DFT results

orthorhombic Mg₄AsBrCl₄ in Amm2; DFT-LDA; alloy formation enthalpy from the P6̄2m parent compounds Mg₄AsCl₅ and Mg₄AsBr₅ -0.670 meV/atom